First-principles data

[MACE-MPA-0 (machine-learned potential)] Cu2O (Pn-3m) (remark: without LO-TO splitting): ω_max(Γ) = 595 cm⁻¹ [experiment: highest zone-centre phonon = 79 meV (Γ4- (Γ15-) mode)]